Computed values

With WC, we obtain for a thin (001)-oriented layer of Cu (roughly 11 Å in thickness, outermost Cu sites occupied by Co) a net magnetic moment of 0.62 μB/atom.